Calculated properties

According to rev-vdW-DF2//r2SCAN+rVV10, the reaction O-[C3H9Si]* + Hf(OtBu)4 → O-Hf(OtBu)3* + [C3H9Si]OtBu (Hf(OtBu)4 = tetrakis(tert-butoxo)hafnium) at a full inhibitor layer of (dimethylamino)trimethylsilane (bound by SiMe3(NMe2) + H* → SiC3H9* + C2H7N; 2.5 per nm²), less one molecule per cell, on amorphous HfO2 with 6.7×10¹⁴ OH/cm² (lateral cell area: 1.19 nm²) (remark: not checked against measurements; an unconfirmed saddle; one patch of a glass that a learned potential made) has an ETS − E(separated reactants) of 0.91 eV.
According to DD-PBE0 on HSE06 geometries, V_Y in C-type Y2O3 (charge +1, spin 1, on the Y site with 6 O at a mean 2.28 Å, about C1 symmetry, nucleus: Y with 6 O at 2.21 to 2.33 Å, 2.28 Å from the atom with the most spin) (remark: the state is in doubt; the isotropic part lacks core polarization) has a ⁸⁹Y Fermi contact coupling a_iso of 3.32 MHz and a ⁸⁹Y dipolar hyperfine coupling constant T (A∥ = A_iso + 2T) of 0.14 MHz.
According to DFT-HSE06, C on Si's site next to interstitial N in diamond cubic Si in Fd-3m (charge 0, spin 1/2, about C1 symmetry, nucleus: Si with 4 Si at 2.36 to 2.45 Å, 3.37 Å from the atom with the most spin) (remark: the isotropic part lacks core polarization) has a smallest-magnitude principal value of the ²⁹Si hyperfine tensor of -66.0 MHz, an intermediate-magnitude principal value of the ²⁹Si hyperfine tensor of -72.6 MHz and a largest-magnitude principal value of the ²⁹Si hyperfine tensor of -76.6 MHz.
At the DFT-HSE06 level, Mn_Si in 4H-SiC (4H polytype, charge -2, spin 5/2, on the hexagonal site of Si, about C3v symmetry, nucleus: C with 4 Si at 1.86 to 1.90 Å, 4.78 Å from the atom with the most spin, mean of 9 alike) shows an isotropic ¹³C hyperfine coupling constant of 1.85 MHz, a ¹³C anisotropic hyperfine parameter b (A∥ = a + 2b) of 0.32 MHz, a Voronoi atomic spin population ρ of 0.009 electrons, a local s-channel spin population (PAW-sphere projection) of 0.001 electrons and a site-projected net spin of p character (PAW sphere) of 0.004 electrons.